Computed values

1. rutile titanium dioxide, Ta at the Ti position ($\mathrm{Ta_{Ti}}$), charge 0, spin 1/2, about C2v symmetry, nucleus: Ti with 6 O at 1.93 to 2.00 Å, 3.56 Å from the atom with the most spin, mean of 2 alike: DD-PBE0 on HSE06 geometries (remark: not checked against measurements; the defect's images may have set the spin's place) quadrupole coupling eQVzz/h of ⁴⁷Ti -13.7 MHz
2. ferroelectric orthorhombic hafnium oxide, Ti at the Hf position ($\mathrm{Ti_{Hf}}$), charge -2, spin 1, about C1 symmetry, nucleus: Ti with 7 O at 2.15 to 2.40 Å, part of the defect and with the most spin: HSE (remark: not checked against measurements; the electron may be partly the host's own) quadrupole coupling eQVzz/h of ⁴⁷Ti -25.7 MHz, field-gradient asymmetry η 0.65
3. beta-silicon nitride, Ti–Si defect pair ($\mathrm{Ti_{Si}}$–$\mathrm{Si_{N}}$), charge 0, spin 1/2, on the N site with 3 Si at a mean 1.73 Å, about Cs symmetry, nucleus: Ti with 4 N at 2.15 to 2.52 Å and 1 Si at 2.32 Å, part of the defect and with the most spin: r²SCAN on HSE06 geometries (remark: not checked against measurements) quadrupole coupling eQVzz/h of ⁴⁷Ti 66.8 MHz